Within DFT-PBE, KLiH2O2 (Pm) (-2% biaxial strain in the (100) plane) is found to have a longest H–neighbour distance in the first coordination sphere of 0.973 Å and a relative change in the (100) interplanar spacing of 1.707 %.
Within DFT-PBEsol, Fe1 H1 S2 (Cmcm, No. 63) (at 12 GPa) (remark: doubtful) is found to have a longest H–neighbour distance in the first coordination sphere of 1.574 Å and a ΔV/V_0 of -8.510 %.
Within DFT-PBEsol, Co2 H6 Sn1 Zr1 (Amm2, No. 38) (-1.6% biaxial strain in the (001) plane) is found to have a longest H–neighbour distance in the first coordination sphere of 1.704 Å and a relative change in the (001) interplanar spacing of 1.556 %.
Within PBE+D3(BJ), B1 H8 Na1 O7 (P1̄, No. 2) (+1% biaxial strain in the (001) plane) is found to have a longest H–neighbour distance in the first coordination sphere of 1.001 Å and a relative change in the (001) interplanar spacing of -0.849 %.